First-principles data

H-covered Si(001)-2×1, band of the Ge-B stretch of BH2 bonded to two Ge (mixed with the skeletal bend at Ge bonded to B, Ge and two Si; the lower in wavenumber of 2 such; one mode per cell) at the reacting site after the step BH3(g) + H* → BH2* + H2(g) (at a surface Ge atom next to Ge), 2.4 nm² cell
functional: rev-vdW-DF2
remark: not checked against measurements; the product may have lower forms
infrared band strength per cell for out-of-plane polarisation: 0.0 km/mol

amorphous SiO2 with 4.1 OH/nm², band of the Si-O stretch of OH bonded to Si (mixed with the motion of the slab's own bonds; the higher in wavenumber of 2 such; one mode per cell) at the reacting site before the step O-H* + Si(nPr)Cl3 → O-Si(nPr)Cl2* + HCl, 1.5 nm² per periodic cell
functional: r2SCAN+rVV10
remark: not checked against measurements; one small patch, and a learned potential made the glass
infrared band strength per cell for out-of-plane polarisation: 59 km/mol